Computed values

wurtzite gallium mononitride in P63mc, S-Li pair (S_{N}–Li_{Ga}), charge +1, spin 1, about Cs symmetry, nucleus: Ga with 3 N at 1.91 to 1.93 Å and 1 S at 2.29 Å, 4.87 Å from the atom with the most spin
functional: DD-PBE0 on HSE06 geometries
quadrupole coupling eQVzz/h of ⁶⁹Ga: 36.3 MHz
net spin on the atom (in its Voronoi cell): 0.005 electrons